DFT results

An O atom (bonded to 1 In, 1 Ga and 1 Zn; to 1 In, 1 Ga and 2 Zn without the defect; 3.19 Å from the defect) at an O vacancy (charge +2; the missing O was bonded to 2 Ga and 1 Zn; nearest metals Ga at 1.9 Å, Zn at 2.3 Å, Ga at 2.6 Å, Zn at 3.2 Å and Zn at 3.2 Å) in a-InGaZnO (In:Ga:Zn = 1:2:1) was studied in r²SCAN (remark: such values missed their lab check; a learned potential made the glass), where its ¹⁷O quadrupole coupling C_Q (eQV_zz/h) equals 3.34 MHz and its asymmetry η_Q of the quadrupole coupling tensor equals 0.29.

Within r²SCAN, an O atom (bonded to 1 Ga and 3 Zn; 3.63 Å from the defect) at interstitial H (charge -1; as H on metal; nearest metals Zn at 1.6 Å, Zn at 1.7 Å, Zn at 2.9 Å, Zn at 3.1 Å and Zn at 3.2 Å) in a-InGaZnO (In:Ga:Zn = 1:3:6) (remark: such values missed their lab check; a learned potential made the glass; usually not the lowest form at this charge; includes a lasting rearrangement of the glass; the sign means little, as η is near 1) is found to have a ¹⁷O quadrupole coupling C_Q (eQV_zz/h) of -3.78 MHz and an asymmetry η_Q of the quadrupole coupling tensor of 0.95.

Within r²SCAN, an O atom (bonded to 3 Ga; 2.93 Å from the defect) at an O vacancy with one H 2.1 Å away (charge -1; as H on metal; the missing O was bonded to 3 Ga; the metals nearest to the vacant site are Ga at 1.5 Å, Ga at 1.6 Å, Ga at 2.1 Å, Ga at 3.2 Å and Zn at 3.3 Å) in amorphous Ga-Zn oxide (Ga:Zn = 5:1) (remark: such values missed their lab check; a learned potential made the glass; metals trap two of the electrons) is found to have a ¹⁷O quadrupole coupling C_Q (eQV_zz/h) of 6.23 MHz and an asymmetry η_Q of the quadrupole coupling tensor of 0.44.

An O atom (bonded to 2 Ga and 1 Zn; 3.99 Å from the defect) at interstitial H (charge -1; as a hydroxyl; nearest metals Ga at 2.3 Å, Ga at 2.5 Å, Ga at 2.5 Å, Ga at 2.6 Å and Ga at 2.7 Å) in a-InGaZnO (In:Ga:Zn = 1:4:1) was studied in HSE06 on r²SCAN geometries (remark: such values missed their lab check; a learned potential made the glass; it may ionize in a larger cell; metals trap two of the electrons, and in HSE06 such forms are almost never as stable as charge +1), where its ¹⁷O quadrupole coupling C_Q (eQV_zz/h) equals 4.88 MHz.

An O atom (bonded to 4 Zn at 2.00 to 2.15 Å) in amorphous In-Zn oxide (In:Zn = 1:3) (defect-free, quenched sample 7) was studied in r²SCAN (remark: such values missed their lab check; a learned potential made the glass), where its ¹⁷O quadrupole coupling C_Q (eQV_zz/h) equals -1.91 MHz and its asymmetry η_Q of the quadrupole coupling tensor equals 0.69.

An O atom (of a hydroxyl; neighbours Zn at 2.00 Å (which has 4 O), Zn at 2.04 Å (4 O), In at 2.46 Å (6 O); H at 0.995 Å; 1.0 Å from the defect) at interstitial H (charge +1; as a hydroxyl; nearest metals Zn at 2.5 Å, Zn at 2.5 Å, Zn at 2.6 Å, In at 2.7 Å and In at 3.2 Å) in a-InGaZnO (In:Ga:Zn = 2:1:3) was studied in r²SCAN (remark: such values missed their lab check; a learned potential made the glass; includes a lasting rearrangement of the glass), where its ¹⁷O quadrupole coupling C_Q (eQV_zz/h) equals -4.40 MHz and its asymmetry η_Q of the quadrupole coupling tensor equals 0.18.

Within LAK on r²SCAN geometries, an O atom (bonded to 3 In; to 4 In without the defect; 3.26 Å from the defect) at an O vacancy with one H 3.7 Å away (charge -1; as H on metal; the missing O was bonded to 3 In; the metals nearest to the vacant site are In at 1.9 Å, In at 2.0 Å, In at 2.4 Å, In at 2.7 Å and Zn at 4.0 Å) in amorphous In-Zn-O with In:Zn = 5:1 (remark: such values missed their lab check; a learned potential made the glass; the structure isn't a minimum in HSE06; it may ionize in a larger cell; metals trap two of the electrons, and in HSE06 such forms are almost never as stable as charge +1; the sign means little, as η is near 1) is found to have a ¹⁷O quadrupole coupling C_Q (eQV_zz/h) of -4.31 MHz.

An O atom (bonded to 4 Zn; 3.37 Å from the defect) at interstitial H (charge -1; as H on metal; nearest metals Zn at 1.6 Å, Zn at 1.7 Å, In at 3.1 Å, In at 3.4 Å and Zn at 3.4 Å) in a-InGaZnO (In:Ga:Zn = 5:1:6) was studied in LAK on r²SCAN geometries (remark: such values missed their lab check; a learned potential made the glass; usually not the lowest form at this charge; includes a lasting rearrangement of the glass), where its ¹⁷O quadrupole coupling C_Q (eQV_zz/h) equals 2.76 MHz.

An O atom (bonded to 1 Ga and 2 Zn; 3.74 Å from the defect) at an O vacancy holding one H (charge +1; as H on metal; the missing O was bonded to 1 Ga and 2 Zn; nearest metals Zn at 1.6 Å, Zn at 1.9 Å, Ga at 2.8 Å, Ga at 3.2 Å and Ga at 3.4 Å) in amorphous Ga-Zn-O with Ga:Zn = 1:1 was studied in HSE06 on r²SCAN geometries (remark: such values missed their lab check; a learned potential made the glass; includes a lasting rearrangement of the glass), where its ¹⁷O quadrupole coupling C_Q (eQV_zz/h) equals 4.45 MHz.

Within r²SCAN, an O atom (bonded to 2 In and 2 Ga at 1.89 to 2.31 Å) in amorphous In-Ga-Zn oxide (In:Ga:Zn = 3:2:1) (defect-free, quenched sample 6) (remark: such values missed their lab check; a learned potential made the glass) is found to have a ¹⁷O quadrupole coupling C_Q (eQV_zz/h) of 2.38 MHz and an asymmetry η_Q of the quadrupole coupling tensor of 0.28.

An O atom (bonded to 1 In and 2 Ga; 3.82 Å from the defect) at interstitial H (charge +1; as a hydroxyl; nearest metals Ga at 2.4 Å, Ga at 2.5 Å, Ga at 2.9 Å, In at 3.0 Å and Ga at 3.1 Å) in amorphous In-Ga-O with In:Ga = 1:5 was studied in LAK on r²SCAN geometries (remark: such values missed their lab check; a learned potential made the glass; includes a lasting rearrangement of the glass), where its ¹⁷O quadrupole coupling C_Q (eQV_zz/h) equals 4.78 MHz.

An O atom (bonded to 3 Ga; 3.39 Å from the defect) at an O vacancy (charge 0; the missing O was bonded to 3 Ga; nearest metals Ga at 1.6 Å, Ga at 1.8 Å, Ga at 2.1 Å, Ga at 3.1 Å and Ga at 3.3 Å) in amorphous Ga2O3 was studied in LAK on r²SCAN geometries (remark: such values missed their lab check; a learned potential made the glass), where its ¹⁷O quadrupole coupling C_Q (eQV_zz/h) equals 4.76 MHz.